{"compound": "IrPdSi₂", "space_group": "P2₁/m", "method": "PBEsol", "a [Å]": 5.427, "b-axis lattice constant [Å]": 3.505, "c-axis length [Å]": 6.052, "density ρ [g/cm³]": 10.24, "avg. NN distance r_NN [Å]": 2.408, "angle between the a and c axes of the conventional cell [°]": 90.62}
{"compound": "V2Al3", "system": "(100) film, about 9 Å thick ({310} on the underlying cubic axes), with In for the outermost Al", "method": "MS0", "mean density of states in a window of roughly ±0.2 eV centred on E_F [states/eV per atom]": 0.789}
{"compound": "MnTe₂", "space_group": "P-3m1", "system": "2D slab, 2 ML", "method": "HSEsol", "total magnetic moment per atom [Bohr magnetons per atom]": 1.0}
{"compound": "Ge₄IrRh", "space_group": "I4₁/amd", "method": "PET-MAD-S 1.6 (machine-learned potential)", "cell volume per atom [A^3/atom]": 17}
{"compound": "Ge11Si5", "space_group": "P1", "system": "As substituting for Ge (site 1 of 11), 1 in 44", "method": "r2SCAN", "calculated largest energy gap near the Fermi level [eV]": 0.707, "calculated electronic gap between occupied and empty levels [eV]": 0.000}
{"compound": "PPt₆Y₂ (0001)", "space_group": "R-3m", "system": "film thickness 17.0 Å", "method": "r2SCAN+SOC", "mean density of states in a window of roughly ±0.2 eV centred on E_F [states/eV per atom]": 0.311}
{"compound": "Y3Ir2RhZn3", "space_group": "P-62m", "system": "Pd substituting for Ir, 16.7% Pd", "method": "LDA", "mean density of states in a window of roughly ±0.4 eV centred on E_F [states/eV per atom]": 0.523}
{"compound": "Ta3WCo8", "space_group": "P3m1", "system": "Hf substituting for Ta (next to 12 Co, 1 Ta and 3 W), 1 in 9", "method": "SG4", "mean density of states in a window of roughly ±0.4 eV centred on E_F [states/eV per atom]": 1.465}
{"compound": "AlAuTi (11-20)", "space_group": "P-6m2", "system": "film thickness 6.5 Å", "method": "r2SCAN", "surface energy γ [J/m²]": 1.8}
{"compound": "IrRhSi₂Zn₄", "space_group": "P-6m2", "method": "PBEsol", "ΔE_f [eV per atom]": -0.4}
{"compound": "Ca₃MgPd₈", "space_group": "P1", "system": "neutral Ca vacancy (VCa) (next to 3 Ca, 1 Mg and 12 Pd), 36-atom host supercell, chemical potentials taken from the elemental phases", "method": "PBEsol", "defect formation enthalpy ΔH_f [eV]": 2.5}
{"compound": "Nb₂Ru (11-20)", "space_group": "P-3m1", "system": "film thickness 9.0 Å", "method": "vdW-DF2", "mean density of states in a window of roughly ±0.2 eV centred on E_F [states/eV per atom]": 0.944}